Computed values

| compound | space group | case | method | result |
|---|---|---|---|---|
| ScAlO3 | R3c | (11-20) surface, 10.2 Å film | GGA-PBEsol | ionization energy 6.74 eV |
| orthorhombic TiVO4 | Cmmm | (010)-oriented surface, thickness t = 9.9 Å | r²SCAN | magnetic moment 0.17 μB per atom |
| orthorhombic MnFe2 | Fmmm | - | MEAM (force field) | bulk modulus 162 GPa |
| orthorhombic CrMnAs2 | Pmc21 | (010)-oriented surface, thickness t = 18.2 Å | LDA | density of states within about 0.2 eV of the Fermi level 0.675 states/eV per atom; spin polarisation near the Fermi level -14.45 %; largest spin moment on one atom 3.263 μB |